| Compound | Space group | Theory | Remark | Formation energy per atom [eV/atom] |
|---|---|---|---|---|
| Pb2TiHfO6 (lead titanium hafnium oxide) | No. 99 | PBEsol | - | -2.46 |
| LaWN3 (lanthanum tungsten nitride) | No. 11 | PET-MAD-S 1.6 (machine-learned potential) | - | -1.21 |
| Ru-Rh-Au compound RuRh3Au4 | No. 21 | PET-OMat-S (machine-learned potential) | - | 0.23 |
| ZnHgSnGeP4 | No. 82 | SCAN | doubtful: it includes the strain energy of another functional's geometry | -0.11 |
| Zr2SnGeO8 | No. 65 | rSCAN | - | -2.79 |
| Zn2AgInTe4 (zinc silver indium telluride) | No. 121 | PET-MAD-S 1.6+D3(BJ) (machine-learned potential) | - | -0.45 |
| Ru-Ni-Cu compound RuNiCu | No. 156 | MACE-MPA-0 (machine-learned potential) | - | 0.16 |
| Zr-Pd-Au compound Zr4PdAu | No. 123 | HSE06 | - | -0.51 |
| LaMgZn2Al2 | P-3m1 | PBEsol | - | -0.31 |
| BaIn2Te4 (barium indium telluride) | No. 125 | PBEsol+D3(BJ) | doubtful: it includes the strain energy of another functional's geometry | -0.66 |
| La-Pt-Cd compound LaPt2Cd2 | No. 139 | HSE06 | doubtful: it includes the strain energy of another functional's geometry | -0.81 |
| Zn2Cd2SeS2Te | No. 8 | SOGGA | doubtful: it includes the strain energy of another functional's geometry | -0.51 |
| VPtGe (vanadium platinum germanide) | No. 11 | r2SCAN | - | -0.44 |
| In3P2As | No. 31 | LDA | doubtful: it includes the strain energy of another functional's geometry | -0.21 |
| Hf4SbAs3Bi4 | No. 107 | r2SCAN | - | -0.23 |
| Pt7Sb (platinum antimonide) | No. 225 | PBEsol | - | -0.10 |
| SrZn2As2 (strontium zinc arsenide) | No. 164 | HSE06 | doubtful: it includes the strain energy of another functional's geometry | -0.80 |
| LiIrO2 (lithium iridium oxide) | No. 166 | PBEsol | - | -1.06 |
| Ba4SnP (barium tin phosphide) | No. 123 | MS1 | - | -0.77 |
| Ti4GeSi7 | No. 99 | r2SCAN+SOC | - | -0.29 |
| TaSn3S5Te3 | Pm | HSE06 | doubtful: it includes the strain energy of another functional's geometry | -0.42 |
| SrScSn | P4/nmm | PET-OMAD-S (machine-learned potential) | - | -0.62 |
| BaSr2Ca2Te5 (barium strontium calcium telluride) | No. 12 | AM05 | doubtful: it includes the strain energy of another functional's geometry | -1.66 |
| Mg2Ge2PAs3 | C2 | MS2 | doubtful: it includes the strain energy of another functional's geometry | -0.34 |